Computed values

r2SCAN run on LaAlGe (lanthanum aluminum germanide) (I41md, #109) finished: formation energy = -0.81 eV per atom
PBE run on CaSnO2 (calcium tin oxide) (R3m, #160) finished: formation energy = -1.89 eV per atom
PBEsol run on InGaAlAs3 (indium gallium aluminum arsenide) (Cm, #8) finished: formation energy = -0.31 eV per atom
optB88-vdW run on TaAlN2O (Fmmm, #69) finished: formation energy = -1.30 eV per atom
SCAN run on AuB3Sb3 (Pm, #6) (remark: doubtful: it includes the strain energy of another functional's geometry) finished: formation energy = 0.60 eV per atom
PBEsol run on MoTi2CN2 (P-3m1, #164) finished: formation energy = -1.22 eV per atom
PET-OMat-S (machine-learned potential) run on SrMnAsBi (I4/mmm) finished: formation energy = -0.48 eV per atom
rev-vdW-DF2 run on SnSi5C4Ge2 (P3m1, #156) (remark: doubtful: it includes the strain energy of another functional's geometry) finished: formation energy = 0.34 eV per atom
LDA run on Al3As2Sb (P3m1) (remark: doubtful: it includes the strain energy of another functional's geometry) finished: formation energy = -0.32 eV per atom
RPBE run on TaW3N4 (P-3m1) (remark: doubtful: it includes the strain energy of another functional's geometry) finished: formation energy = -0.22 eV per atom
PBE run on Zr2TiNiSi4 (zirconium titanium nickel silicide) (Pm, #6) finished: formation energy = -0.62 eV per atom
PET-OMat-S (machine-learned potential) run on intermetallic TaWCu6 (P-6m2, #187) finished: formation energy = 0.29 eV per atom
PET-OMat-S (machine-learned potential) run on Mn2Fe2N (Cmmm) finished: formation energy = -0.10 eV per atom
PBE run on AuSbTe2 (P3m1, #156) finished: formation energy = 0.11 eV per atom
PBE run on Ba3Ti2SnO9 (Pmm2) (remark: doubtful: it includes the strain energy of another functional's geometry) finished: formation energy = -2.72 eV per atom
LDA run on PbSnAs2 (lead tin arsenide) (P-6m2, #187) finished: formation energy = 0.08 eV per atom
MACE-MPA-0 (machine-learned potential) run on Hf3PtSi4 (hafnium platinum silicide) (Pm, #6) finished: formation energy = -0.62 eV per atom
PBE+D3(BJ) run on LaBiAl2O6 (P4/nbm) (remark: doubtful: it includes the strain energy of another functional's geometry) finished: formation energy = -2.81 eV per atom
PBE run on YNbB4 (yttrium niobium boride) (Pmmm, #47) (remark: doubtful: it includes the strain energy of another functional's geometry) finished: formation energy = -0.71 eV per atom
PBE run on Ge4Se3S (Pm-3m, #221) finished: formation energy = -0.20 eV per atom
PBE run on Ga4Al4Sb5As3 (P3m1, #156) finished: formation energy = -0.22 eV per atom
PET-OMAD-S (machine-learned potential) run on Ge3SnS2Te2 (P4/mmm, #123) finished: formation energy = -0.09 eV per atom
PBE+U run on Eu3Pd5Si (europium palladium silicide) (Imma, #74) finished: formation energy = -0.67 eV per atom
r2SCAN run on HfMo2N3 (hafnium molybdenum nitride) (C2/m, #12), C2/m order with 33% unlike pairs finished: formation energy = -0.83 eV per atom